First-principles data

Calculations on the layered Ruddlesden-Popper perovskite Ca3Zr2O7 ((001) film at 0% biaxial strain, space group Cmc21, the ideal Ruddlesden-Popper cell's axes a ≤ b, single domain at 0 K and fixed strain) with GGA-PBEsol (remark: not checked against measurements) yield a lowest principal static permittivity of 23.7, a middle principal static permittivity of 28.1 and a highest principal static permittivity of 29.7.
With r²SCAN, we obtain for an O atom (bonded to 1 In, 1 Ga and 1 Zn; 3.32 Å from the defect) at an O vacancy holding one H (charge +1; as H on metal; the missing O was bonded to 3 In; nearest metals In at 2.0 Å, In at 2.3 Å, In at 2.5 Å, Zn at 3.6 Å and In at 3.7 Å) in amorphous In-Ga-Zn oxide (In:Ga:Zn = 3:1:2) (remark: such values missed their lab check; a learned potential made the glass) a quadrupole coupling C_Q of ¹⁷O of -4.92 MHz and a field-gradient asymmetry η of 0.48.
With TASK, we obtain for the hydrogen interstitial (H_i) in the vicinity of the SiO2–4H-SiC(1-100) interface (site in a-SiO2 at 0.9 Å from interface no. 1, coordinated by 1 O in the +1 state and by 1 O in the -1 state) (remark: one site in one model; the H stays a proton, with its electrons on the stack's own atoms; the same calculation in HSE06 missed its lab check) an effective correlation energy U (charge 0) of 0.31 eV.
Calculations on an oxygen vacancy in monoclinic ZrO2 in P2_1/c, #14 (at the O site with 4 Zr neighbors (average distance 2.21 Å), spin moment 0 μB in the 0 charge state and 1 μB in the -1 charge state) with HISS (remark: from an extrapolated curve; such barriers missed their lab check, and real ones can be far lower) yield a classical capture barrier from the configuration-coordinate curves (electron capture at charge 0) of 0.03 eV and a Marcus capture barrier (electron capture at charge 0) of 0.04 eV.
With LC-ωPBE-D3(BJ)/SMD//B3LYP-D4, we obtain for B–O bond cleavage in B(OH)2-OSi(OH)3 (a borosilicate glass cluster model) by HCl in aqueous solution (associative mechanism, 3 additional explicit waters, preformed etchant complex at 1 mol/L) (remark: this method missed its lab check) a Gibbs energy barrier at 25 °C (largest rise from the reactants or any minimum reached first) of 93.2 kJ/mol and a log10 of the Eyring rate per bond in s⁻¹ (25 °C, 1 mol/L of preassociated etchant) of -3.5.
Calculations on an Al atom (bonded to 4 O at 1.77 to 1.89 Å; 1.5 Å into the amorphous Al2O3 from the interface at the C face (000-1) of 4H-SiC) in a stack of Al2O3 on a 4H-SiC(0001) substrate with PBEsol ΔSCF on HSE06 geometries (remark: atoms' shifts narrowly missed their lab check; one small model of the interface; the frozen core made Al's shifts 12% off in test molecules) yield a core-level Al 2p binding-energy shift (relative to the mean line inside the amorphous Al2O3) of 0.93 eV, an initial-state part of the Al 2p shift (relative to the mean line inside the amorphous Al2O3) of 1.24 eV and a final-state (screening) part of the Al 2p shift (relative to the mean line inside the amorphous Al2O3) of -0.31 eV.
With r²SCAN ΔSCF, we obtain for a defect pair of a silicon vacancy and hydrogen in an interstitial position in α-quartz SiO2 in P3_221, #154 (charge -3, atom: O with 1 H at 1.06 Å and 1 Si at 1.58 Å, 1.1 Å from the defect) (remark: such values missed their lab check) a final-state (screening) part of the O 1s shift (relative to the perfect crystal) of -0.10 eV.
Calculations on an unsupported (001) nanosheet comprising 6 cationic layers of t-Hf0.5Zr0.5O2 (P42/nmc) (top and bottom each with 1 NH instead of O per 26 Å² cell, alternating atomic layers of Hf and Zr, (hkl) in the 3.6 × 3.6 × 5.2 Å setting) with HSE06 on r²SCAN+rVV10 geometries (remark: not checked against measurements; sensitive to the arrangement of H; the k-mesh can miss a band edge) yield an ionisation energy (mean of both faces) of 6.33 eV, an electron affinity (mean of both faces) of 2.21 eV and a computed band gap (counting any surface states) of 4.13 eV.